Simulation summary

compound, system, method, remark, result
gaseous RhH(SH)Cl3, -, PW6B95-D3(BJ)//ωB97X-D3(BJ), "the singlet is spin-contaminated, so the true gap may be twice this; a species has a lower, rearranged form", energy of the singlet relative to the triplet 4.2 kJ/mol
gaseous RhO(hfac)(CO)2, hfac: hexafluoroacetylacetonate, PW6B95-D3(BJ)//ωB97X-D3(BJ), "a species has a lower, rearranged form", energy of the singlet relative to the triplet 12.6 kJ/mol
gaseous Ru(HCOO)Cl3, -, r²SCAN-D4//ωB97X-V, -, energy of the singlet relative to the triplet 19.6 kJ/mol; energy of the quintet relative to the triplet 0.7 kJ/mol
gaseous Ni(CH3)2, -, PW6B95-D3(BJ)//ωB97X-D3(BJ), a ground state's spin is unsure, energy of the singlet relative to the triplet -1.5 kJ/mol